DFT results

Compound & Symmetry & Case & Theory & Result \\
\hline
orthorhombic CuCo$_{5}$Ni$_{2}$ & Cmmm & - & PET-OMat-S (machine-learned potential) & arithmetic mean of the Voigt and Reuss shear moduli 86.35 GPa; Hill-averaged Young's modulus 224.4 GPa; Poisson's ratio ν$_{H}$ in the Hill approximation 0.299; polycrystalline longitudinal sound velocity 5.782 km s⁻¹; isotropic aggregate V$_{S}$ 3.095 km s⁻¹; Debye characteristic temperature from elastic data 463.4 K \\
trigonal LuBaP$_{2}$O$_{8}$ & P$\bar{3}$m1 & - & MACE-MPA-0 (machine-learned potential) & arithmetic mean of the Voigt and Reuss shear moduli 26.65 GPa; Hill-averaged Young's modulus 70.26 GPa; stiffness matrix element C11 111.0 GPa; stiffness matrix element C12 53.92 GPa; stiffness matrix element C13 38.61 GPa; stiffness matrix element C33 98.54 GPa \\
rhombohedral ZrIn$_{3}$Bi$_{3}$Te$_{8}$ & R$\bar{3}$m & - & PBEsol & arithmetic mean of the Voigt and Reuss shear moduli 20.29 GPa; Hill-averaged Young's modulus 50.47 GPa; stiffness matrix element C11 64.04 GPa; stiffness matrix element C12 16.14 GPa; stiffness matrix element C13 24.11 GPa; stiffness matrix element C33 41.83 GPa \\
MnZn3Te2Se2 & Cmm2 & on the lattice of MnNi3Te2Se2 & r2SCAN & arithmetic mean of the Voigt and Reuss shear moduli 36.30 GPa; Hill-averaged Young's modulus 95.30 GPa; maximum site-projected spin moment 4.143 μ_B; Poisson's ratio ν$_{H}$ in the Hill approximation 0.313; polycrystalline longitudinal sound velocity 4.467 km s⁻¹; isotropic aggregate V$_{S}$ 2.331 km s⁻¹ \\